Calculated properties

3C-SiC, under +1.8% shear between [001] and [110] by PET-OMAD-S (machine-learned potential) → mean lattice thermal conductivity at 300 K 473.0 W/(m K), mean lattice thermal conductivity at 300 K with a single isotope of each element 551.3 W/(m K) [lab value: unstrained SiC (β, F-43m): thermal conductivity 4.9 W/(cm K)]
CdInAlO4 [R3m, rhombohedral] by PBEsol (remark: doubtful) → mean lattice thermal conductivity at 300 K 10.81 W/(m K), lattice thermal conductivity along the c axis at 300 K 5.063 W/(m K), mean lattice thermal conductivity at 300 K with a single isotope of each element 10.93 W/(m K), mean electronic relative permittivity 4.651, long-wavelength refractive index (mean over directions) 2.157